{"formula": "zinc-blende GeC", "sg": "F-43m", "xc": "PBEsol", "volume [Å³ per atom]": 11.9}
{"formula": "rhombohedral VRuCoSi3", "sg": "R3m", "xc": "r²SCAN+rVV10", "volume [Å³ per atom]": 13.9}
{"formula": "hexagonal TiAs", "sg": "P6_3/mmc", "case": "+1.5% uniaxial strain along [11-20]", "xc": "r²SCAN", "mean transverse strain [%]": -0.406}
{"formula": "Be2Mg2SeTe3", "sg": "P-4m2", "xc": "LDA", "shear modulus (Hill average) [GPa]": 19.49, "Young's modulus (Hill average) [GPa]": 52.05, "elastic constant C11 [GPa]": 88.66, "elastic constant C12 [GPa]": 22.84, "elastic constant C13 [GPa]": 41.92}
{"formula": "solid hydrogen peroxide (HO)", "sg": "P4_12_12", "case": "+0.8% biaxial strain in the (110) plane", "xc": "TASK", "theoretical smallest direct gap [eV]": 6.479}
{"formula": "trigonal SrCaAg2Ga2", "sg": "P-3m1", "xc": "rev-vdW-DF2", "volume [Å³ per atom]": 24.0}
{"formula": "tetragonal MgZr3", "sg": "I4/mmm", "case": "+1.5% biaxial strain in the (001) plane", "xc": "PET-MAD-S 1.6 (machine-learned potential)", "lowest optical phonon at the zone centre (negative if imaginary) [cm⁻¹]": 95.92}
{"formula": "K4Br2IClF4", "sg": "Amm2", "xc": "PBEsol", "remark": "without LO-TO splitting", "highest zone-center phonon frequency [cm⁻¹]": 351}